intermetallic Y<sub>2</sub>Ir<sub>4</sub>CuGa<sub>3</sub> in P-4m2, No. 115 | r2SCAN | Y 4d orbital occupancy per atom: 1.9 | occupied Y 4d band centre relative to E<sub>F</sub>: -2.85 eV | Ir 5d orbital occupancy per atom: 8.1 | occupied Ir 5d band centre relative to E<sub>F</sub>: -2.58 eV | Cu 3d orbital occupancy per atom: 9.7 | occupied Cu 3d band centre relative to E<sub>F</sub>: -2.93 eV
LaPtCrO<sub>6</sub> (lanthanum platinum chromium oxide) in P-31c, No. 163 | r2SCAN | La 5d orbital occupancy per atom: 1.0 | DOS-weighted average of E − E<sub>VBM</sub> over occupied La 5d states: -3.84 eV | La 4f orbital occupancy per atom: 0.2 | DOS-weighted average of E − E<sub>VBM</sub> over occupied La 4f states: -2.57 eV | Pt 5d orbital occupancy per atom: 7.5 | DOS-weighted average of E − E<sub>VBM</sub> over occupied Pt 5d states: -4.12 eV
Cs<sub>3</sub>Fe<sub>2</sub>F<sub>9</sub> (cesium iron fluoride) in P6<sub>3</sub>/mmc, No. 194 | r2SCAN+U | Cs 5p orbital occupancy per atom: 6.0 | DOS-weighted average of E − E<sub>VBM</sub> over occupied Cs 5p states: -4.74 eV | Fe 3d orbital occupancy per atom: 5.5 | DOS-weighted average of E − E<sub>VBM</sub> over occupied Fe 3d states: -4.78 eV | F 2p orbital occupancy per atom: 5.7 | DOS-weighted average of E − E<sub>VBM</sub> over occupied F 2p states: -1.83 eV
K<sub>2</sub>BaMgBr<sub>6</sub> (potassium barium magnesium bromide) in P2<sub>1</sub>/c, No. 14 | r2SCAN+rVV10 | K 3p orbital occupancy per atom: 6.0 | DOS-weighted average of E − E<sub>VBM</sub> over occupied K 3p states: -11.70 eV | Ba 5p orbital occupancy per atom: 6.0 | DOS-weighted average of E − E<sub>VBM</sub> over occupied Ba 5p states: -10.99 eV | Br 4p orbital occupancy per atom: 5.8 | DOS-weighted average of E − E<sub>VBM</sub> over occupied Br 4p states: -0.92 eV
YIrAl<sub>4</sub>Ge<sub>2</sub> (yttrium iridium aluminum germanide) in R-3m, No. 166 | r2SCAN | Y 4d orbital occupancy per atom: 2.0 | occupied Y 4d band centre relative to E<sub>F</sub>: -2.69 eV | Ir 5d orbital occupancy per atom: 8.3 | occupied Ir 5d band centre relative to E<sub>F</sub>: -3.28 eV | Al 3p orbital occupancy per atom: 1.9 | occupied Al 3p band centre relative to E<sub>F</sub>: -4.11 eV
Ca<sub>4</sub>Zn<sub>3</sub>Ge (calcium zinc germanide) in R-3m, No. 166 | r2SCAN | Zn 3d orbital occupancy per atom: 10 | occupied Zn 3d band centre relative to E<sub>F</sub>: -7.24 eV | Ge 4s orbital occupancy per atom: 1.8 | occupied Ge 4s band centre relative to E<sub>F</sub>: -8.03 eV | Ge 4p orbital occupancy per atom: 4.2 | occupied Ge 4p band centre relative to E<sub>F</sub>: -1.65 eV
Ge<sub>3</sub>As<sub>2</sub>Te<sub>6</sub> in R3m, No. 160 | r2SCAN+rVV10 | Ge 4s orbital occupancy per atom: 1.8 | occupied Ge 4s band centre relative to E<sub>F</sub>: -7.78 eV | Ge 4p orbital occupancy per atom: 2.3 | occupied Ge 4p band centre relative to E<sub>F</sub>: -4.03 eV | As 4s orbital occupancy per atom: 1.9 | occupied As 4s band centre relative to E<sub>F</sub>: -11.12 eV
intermetallic Ca<sub>2</sub>Sn<sub>2</sub>Bi in P4/mbm, No. 127 | r2SCAN+rVV10 | Sn 5s orbital occupancy per atom: 1.6 | occupied Sn 5s band centre relative to E<sub>F</sub>: -7.26 eV | Sn 5p orbital occupancy per atom: 3.4 | occupied Sn 5p band centre relative to E<sub>F</sub>: -2.19 eV | Bi 6s orbital occupancy per atom: 1.9 | occupied Bi 6s band centre relative to E<sub>F</sub>: -10.91 eV
ZrP<sub>2</sub>S<sub>6</sub> in Fdd2, No. 43 | r2SCAN+rVV10 | Zr 4d orbital occupancy per atom: 2.6 | P 3p orbital occupancy per atom: 2.9 | S 3p orbital occupancy per atom: 4.5 | DOS-weighted average of E − E<sub>VBM</sub> over occupied S 3p states: -2.12 eV
Y2ScZn2 in Immm | r2SCAN | Y 4d orbital occupancy per atom: 2.3 | occupied Y 4d band centre relative to E<sub>F</sub>: -1.19 eV | Sc 3d orbital occupancy per atom: 1.9 | occupied Sc 3d band centre relative to E<sub>F</sub>: -0.97 eV | Zn 3d orbital occupancy per atom: 9.9 | occupied Zn 3d band centre relative to E<sub>F</sub>: -7.12 eV
intermetallic Au<sub>5</sub>Ga<sub>2</sub>Bi<sub>2</sub> in P-1, No. 2 | r2SCAN | Au 5d orbital occupancy per atom: 9.6 | occupied Au 5d band centre relative to E<sub>F</sub>: -4.84 eV | Ga 4s orbital occupancy per atom: 1.4 | occupied Ga 4s band centre relative to E<sub>F</sub>: -6.75 eV | Ga 4p orbital occupancy per atom: 2.4 | occupied Ga 4p band centre relative to E<sub>F</sub>: -3.85 eV
Y2MnSi2 in C2/m | r2SCAN | Y 4d orbital occupancy per atom: 2.2 | occupied Y 4d band centre relative to E<sub>F</sub>: -2.29 eV | Mn 3d orbital occupancy per atom: 5.6 | occupied Mn 3d band centre relative to E<sub>F</sub>: -3.02 eV | Si 3p orbital occupancy per atom: 3.2 | occupied Si 3p band centre relative to E<sub>F</sub>: -2.89 eV
SrNb<sub>2</sub>O<sub>6</sub> (strontium niobium oxide) in P2<sub>1</sub>/c, No. 14 | r2SCAN | Nb 4d orbital occupancy per atom: 2.5 | DOS-weighted average of E − E<sub>VBM</sub> over occupied Nb 4d states: -3.29 eV | O 2p orbital occupancy per atom: 4.9 | DOS-weighted average of E − E<sub>VBM</sub> over occupied O 2p states: -1.90 eV
YVSe<sub>4</sub> (yttrium vanadium selenide) in P-1, No. 2 | r2SCAN+rVV10 | Y 4d orbital occupancy per atom: 1.8 | V 3d orbital occupancy per atom: 3.8 | DOS-weighted average of E − E<sub>VBM</sub> over occupied V 3d states: -2.17 eV | Se 4p orbital occupancy per atom: 4.5 | DOS-weighted average of E − E<sub>VBM</sub> over occupied Se 4p states: -2.01 eV
intermetallic MgIn<sub>5</sub>Ga in P4/mmm, No. 123 | r2SCAN | Ga 4p orbital occupancy per atom: 2.0 | occupied Ga 4p band centre relative to E<sub>F</sub>: -3.64 eV
La<sub>4</sub>SiN<sub>2</sub> in Cmcm, No. 63 | r2SCAN | La 5d orbital occupancy per atom: 1.8 | occupied La 5d band centre relative to E<sub>F</sub>: -2.03 eV | La 4f orbital occupancy per atom: 0.2 | occupied La 4f band centre relative to E<sub>F</sub>: -2.01 eV | Si 3p orbital occupancy per atom: 2.9 | occupied Si 3p band centre relative to E<sub>F</sub>: -1.50 eV
Sc<sub>4</sub>AuCBi in Cmcm, No. 63 | r2SCAN | Bi 6s orbital occupancy per atom: 1.6 | occupied Bi 6s band centre relative to E<sub>F</sub>: -11.58 eV | Bi 6p orbital occupancy per atom: 4.0 | occupied Bi 6p band centre relative to E<sub>F</sub>: -2.98 eV
Ca3PtN in Pnma | r2SCAN | Pt 5d orbital occupancy per atom: 9.6 | occupied Pt 5d band centre relative to E<sub>F</sub>: -2.80 eV | N 2p orbital occupancy per atom: 4.9 | occupied N 2p band centre relative to E<sub>F</sub>: -2.01 eV
Nb<sub>5</sub>Si<sub>3</sub>B in P6<sub>3</sub>/mcm, No. 193 | r2SCAN | Nb 4d orbital occupancy per atom: 4.3 | occupied Nb 4d band centre relative to E<sub>F</sub>: -2.98 eV | Si 3p orbital occupancy per atom: 2.8 | occupied Si 3p band centre relative to E<sub>F</sub>: -3.75 eV | B 2p orbital occupancy per atom: 2.3 | occupied B 2p band centre relative to E<sub>F</sub>: -3.57 eV
RaGa<sub>2</sub>Te<sub>4</sub> (radium gallium telluride) in I422, No. 97 | r2SCAN+rVV10 | Ga 4s orbital occupancy per atom: 1.1 | DOS-weighted average of E − E<sub>VBM</sub> over occupied Ga 4s states: -6.38 eV | Ga 4p orbital occupancy per atom: 1.9 | Te 5s orbital occupancy per atom: 1.7 | DOS-weighted average of E − E<sub>VBM</sub> over occupied Te 5s states: -10.25 eV | Te 5p orbital occupancy per atom: 4.6
PuTcF<sub>7</sub> (plutonium technetium fluoride) in P2<sub>1</sub>, No. 4 | r2SCAN+U | F 2p orbital occupancy per atom: 5.5 | DOS-weighted average of E − E<sub>VBM</sub> over occupied F 2p states: -5.56 eV
K2CuTe2 in C2/m | r2SCAN+rVV10 | Te 5p orbital occupancy per atom: 4.9 | occupied Te 5p band centre relative to E<sub>F</sub>: -1.94 eV
La3Mg2Zn9 in Immm | r2SCAN | La 5d orbital occupancy per atom: 3.1 | occupied La 5d band centre relative to E<sub>F</sub>: -1.93 eV | La 4f orbital occupancy per atom: 0.2 | occupied La 4f band centre relative to E<sub>F</sub>: -1.24 eV | Zn 3d orbital occupancy per atom: 10 | occupied Zn 3d band centre relative to E<sub>F</sub>: -7.31 eV
sulvanite Cu3NbTe4 in P-43m | r2SCAN+rVV10 | Cu 3d orbital occupancy per atom: 9.8 | DOS-weighted average of E − E<sub>VBM</sub> over occupied Cu 3d states: -2.58 eV | Nb 4d orbital occupancy per atom: 4.4 | DOS-weighted average of E − E<sub>VBM</sub> over occupied Nb 4d states: -2.58 eV | Te 5s orbital occupancy per atom: 1.8 | DOS-weighted average of E − E<sub>VBM</sub> over occupied Te 5s states: -11.34 eV